tetragonal La2Rh4Ge3P [P-4m2, No. 115]
functional: r2SCAN
volume: 18.3 Å³/atom

hexagonal Zr2Fe3Al [P63/mmc, No. 194]
functional: r2SCAN
closest Fe–Fe contact distance: 2.46 angstrom
minimum Fe–Al interatomic distance: 2.56 angstrom
minimum Zr–Fe interatomic distance: 2.96 angstrom

monoclinic PdAu2Ge4 [P2/m, No. 10]
functional: r2SCAN
spectral width of the hyperbolic regime: 0.00 eV
mean imaginary part of the interband dielectric function from 800 to 2500 nm: 44

triclinic Tl3MnSb2S6 [P-1, No. 2]
functional: HSE06
computed energy gap: 0.53 eV

rhombohedral Ba6Sr [R-3m, No. 166]
functional: r2SCAN
bulk modulus: 9 GPa

Mg6RhAu2 [P-3m1]
functional: r2SCAN
E_form: -0.40 eV atom⁻¹

rhombohedral Co3Mn3S8 [R-3m, No. 166]
functional: r2SCAN
Co 3d PDOS per atom integrated over occupied states: 7.6
normalized first moment of the occupied Co 3d projected density of states about EF: -2.47 eV
Mn 3d PDOS per atom integrated over occupied states: 5.3
normalized first moment of the occupied Mn 3d projected density of states about EF: -3.64 eV
S 3p PDOS per atom integrated over occupied states: 4.7
normalized first moment of the occupied S 3p projected density of states about EF: -4.38 eV

monoclinic SrVO(PO4) [C2/c, No. 15]
functional: r2SCAN+U
electron effective mass for density of states calculations: 11 m_0
effective DOS Nc (T = 300 K): 8.9e+20 per cm³
gap to the next-higher conduction band in the same spin channel: 0.00 eV
spin splitting between the conduction band edges: 1.29 eV
effective mass (holes): 0.90 m_0
effective hole mass for density of states calculations: 4.6 m_0

La3MoC3 [Cmcm]
functional: r2SCAN
DOS at EF: 0.27 per eV per atom

tetragonal Ti2AgZn3 [P4/mmm, No. 123]
functional: r2SCAN
modulus of rigidity: 55.9 GPa
Young's modulus E: 144 GPa
Poisson coefficient: 0.29
density: 7.16 g/cm3
K: 112 GPa
universal elastic anisotropy index: 0.90

TlAgZrTeSeS [P21/m]
functional: r2SCAN+rVV10
DOS at EF: 0.038 per eV per atom

orthorhombic Y2AgZn3 [Fmmm, No. 69]
functional: r2SCAN
Y 4d PDOS per atom integrated over occupied states: 2.5
normalized first moment of the occupied Y 4d projected density of states about EF: -1.91 eV
Ag 4d PDOS per atom integrated over occupied states: 9.7
normalized first moment of the occupied Ag 4d projected density of states about EF: -5.20 eV
Zn 3d PDOS per atom integrated over occupied states: 9.9
normalized first moment of the occupied Zn 3d projected density of states about EF: -7.25 eV

orthorhombic Nb2N [Pnnm, No. 58]
functional: r2SCAN
mean imaginary part of the interband dielectric function from 800 to 2500 nm: 30

rhombohedral LaAcAs2 [R-3m, No. 166]
functional: HSE06
computed minimum direct band gap: 0.58 eV
computed band-gap energy (incl. SOC): 0.06 eV
computed smallest same-k valence-to-conduction gap with SOC: 0.35 eV

monoclinic Sr2CrSbO6 [C2/m, No. 12]
functional: r2SCAN+U
mean-field estimate of the ordering temperature: 7.1 K
θCW: 0.50 K

Sc2MnRh3 [P-3m1]
functional: r2SCAN
modulus of rigidity: 71.1 GPa
Young's modulus E: 185 GPa
Poisson coefficient: 0.30
density: 8.03 g/cm3
K: 157 GPa
universal elastic anisotropy index: 0.01

rhombohedral Hf3Pt4 [R-3, No. 148]
functional: r2SCAN
modulus of rigidity: 40.2 GPa
Young's modulus E: 113 GPa
Poisson coefficient: 0.41
density: 17.6 g/cm3
K: 202 GPa
universal elastic anisotropy index: 0.90

tetragonal Cs2PdBr2F4 [I4/mmm, No. 139]
functional: r2SCAN+rVV10
F 2p PDOS per atom integrated over occupied states: 5.6
occupied F 2p band center relative to the valence band maximum: -2.98 eV

Mo2O2(PO4)(P2O7) [C2/c]
functional: r2SCAN+U
total magnetic moment per atom: 0.06 μ_B/atom

MgIn [Cm]
functional: r2SCAN
In 5s contribution to N(EF) in states per eV per In atom: 0.13
In 5p contribution to N(EF) in states per eV per In atom: 0.44

tetragonal Ti5Fe4Ir [P4/mmm, No. 123]
functional: r2SCAN
volume: 13.7 Å³/atom

rhombohedral NbVMnNi9 [R3m, No. 160]
functional: r2SCAN
total magnetic moment per atom: 0.43 μ_B/atom

BaSrPtAl [R3m]
functional: r2SCAN+rVV10
average net Bader charge per Ba atom: 0.87 e
average net Bader charge per Sr atom: 0.91 e
average net Bader charge per Pt atom: -2.85 e
average net Bader charge per Al atom: 1.07 e

CaNbF6 [P-1]
functional: r2SCAN
minimum Nb–F interatomic distance: 1.98 angstrom
minimum Ca–F interatomic distance: 2.25 angstrom

triclinic K3Os(SO2)(CN)4·H2O [P-1, No. 2]
functional: r2SCAN+rVV10 shifted to the HSE06 gap
direct-transition absorption onset at α = 1 × 10⁴ cm⁻¹: 3.46 eV
computed E_onset − Eg: 0.01 eV
direct-transition absorption onset at α = 10 × 10⁴ cm⁻¹: 3.72 eV
absorption coefficient at 589 nm from direct transitions: 0.00 per μm
η_max of an ideal 0.5 μm thick solar cell (direct transitions only): 0.8 %

Na4Au2SbP [Amm2]
functional: r2SCAN
energy above hull (E_hull): 10 meV/atom
cohesive energy Ec: 2.69 eV atom⁻¹
density: 5.62 g/cm3
E_form (SOC): -0.551 eV atom⁻¹

hexagonal RbMo3Se3 [P63/m, No. 176]
functional: r2SCAN
DOS at EF: 0.011 per eV per atom

monoclinic Cs2Cu2HfS4 [C2/m, No. 12]
functional: r2SCAN
electron effective mass for density of states calculations: 0.79 m_0
effective DOS Nc (T = 300 K): 1.8e+19 per cm³
splitting between the lowest and second-lowest conduction bands: 1.37 eV
effective mass (holes): 0.94 m_0
effective hole mass for density of states calculations: 2.4 m_0
300 K effective density of valence-band states NV: 9.2e+19 per cm³

hexagonal YScIn [P63/mmc, No. 194]
functional: r2SCAN
remark: metallic, and in good metals electrons carry most of the heat
ratio of bulk modulus to shear modulus: 1.59
longitudinal sound velocity: 4.64 km s⁻¹
shear wave velocity: 2.71 km s⁻¹
mean sound velocity vm: 3.01 km s⁻¹
TD: 303 K
minimum phonon thermal conductivity: 0.64 W/(m K)

rhombohedral HgMnF2 [R-3m, No. 166]
functional: r2SCAN+U+rVV10
manganese site moment: 4.28 μ_B
fluorine site moment: 0.08 μ_B

monoclinic La4GaSe2S [P2/m, No. 10]
functional: r2SCAN+rVV10
worst-axis ρ0λ: 30.1 ×10⁻¹⁶ Ω m²

tetragonal V4Fe5Ga [P4/mmm, No. 123]
functional: r2SCAN
minimum V–Fe interatomic distance: 2.46 angstrom
minimum Fe–Ga interatomic distance: 2.55 angstrom